orthorhombic YScGaN<sub>3</sub> (space group Imm2, no. 44), external pressure of 5 GPa
functional: GLLB-SC
m<sub>e</sub>*: 0.42 m_0

rhombohedral CuAlTi<sub>2</sub>O<sub>6</sub> (space group R3, no. 146), -1.5% equibiaxial strain in (0001)
functional: rev-vdW-DF2
remark: doubtful
m<sub>e</sub>*: 2.89 m_0